Simulation summary

Within r²SCAN+U, the lanthanum cobalt oxide LaCoO$_{3}$ (Pnma) is found to have a net magnetization of 0.40 μB per atom. Measurements on LaCoO3 (phase not stated) find a saturation moment per atom of 0.14 μB (epitaxial film under tensile strain).
the tin tungsten oxide SnW$_{2}$O$_{7}$ (P2/c) was studied in HSE06 hybrid DFT, where its net magnetization equals 0.00 μB per atom.
the niobium vanadium oxide Nb$_{3}$V$_{2}$O$_{8}$ (P-1) was studied in r2SCAN meta-GGA (remark: the magnetic order is undecided), where its net magnetization equals 0.08 μB per atom.
InSbO$_{3}$ (Pccn) was studied in r²SCAN+rVV10, where its net magnetization equals 0.00 μB per atom.
Within r2SCAN meta-GGA, the ruthenium antimonide RuSb (Pnma) is found to have a net magnetization of 0.00 μB per atom.
Within HSE06 hybrid DFT, NaSrGd$_{2}$Y$_{3}$O$_{5}$Cl$_{6}$ (Cm) is found to have a net magnetization of 0.00 μB per atom.
ordered In$_{0.875}$Ga$_{0.125}$P (F-43m) was studied in r²SCAN+rVV10, where its net magnetization equals 0.00 μB per atom.
Within r2SCAN meta-GGA, Fe2S3 (Cc) is found to have a net magnetization of 0.00 μB per atom.
the Ti-Ta-Mn compound TiTaMn$_{6}$ (Fm-3m) was studied in r2SCAN meta-GGA, where its net magnetization equals 2.09 μB per atom.
Within r2SCAN meta-GGA, the strontium molybdenum oxide SrMo$_{2}$O$_{5}$ (Pmmm) is found to have a net magnetization of 0.00 μB per atom.
Within r²SCAN+U, VAs$_{2}$O$_{6}$ (P-31m) is found to have a net magnetization of 0.00 μB per atom.
Ti2MnNiSi2 (Pmn21) was studied in r²SCAN+rVV10, where its net magnetization equals 0.00 μB per atom.
Within r²SCAN+U, the zinc cobalt oxide ZnCoO$_{2}$ (P-4m2) is found to have a net magnetization of 0.00 μB per atom.
Within r²SCAN+U+rVV10, the chromium niobium oxide CrNbO$_{5}$ (P2$_{1}$/m) (remark: the magnetic order is undecided) is found to have a net magnetization of 0.14 μB per atom.
Ti$_{2}$SeS$_{2}$ (C2/c) was studied in r²SCAN+rVV10 (remark: the magnetic order is undecided), where its net magnetization equals 0.05 μB per atom.
Within r2SCAN meta-GGA, zinc-blende CuCl (F-43m) is found to have a net magnetization of 0.00 μB per atom.
Be$_{2}$AlPN$_{4}$ (I-42m) was studied in r2SCAN meta-GGA, where its net magnetization equals 0.00 μB per atom.
Cu$_{5}$O$_{4}$F (P2$_{1}$/m) was studied in r²SCAN+rVV10, where its net magnetization equals 0.00 μB per atom.
Within r2SCAN meta-GGA, ScSbF$_{6}$ (Pna2$_{1}$) is found to have a net magnetization of 0.00 μB per atom.
Within r²SCAN+rVV10, ordered MgTe$_{0.75}$S$_{0.25}$ (Pmm2) is found to have a net magnetization of 0.00 μB per atom.
Within r2SCAN meta-GGA, the scandium zirconium nitride Sc$_{4}$ZrN$_{2}$ (Immm) is found to have a net magnetization of 0.00 μB per atom.
Within r²SCAN+rVV10, LaYTeO6 (P2/c) is found to have a net magnetization of 0.00 μB per atom.
Within r²SCAN+U, the tantalum molybdenum oxide Ta$_{2}$MoO$_{7}$ (Cm) (remark: the magnetic order is undecided) is found to have a net magnetization of 0.07 μB per atom.
Within r²SCAN+rVV10, the ruthenium palladium phosphide RuPd$_{3}$P$_{5}$ (Cc) is found to have a net magnetization of 0.00 μB per atom.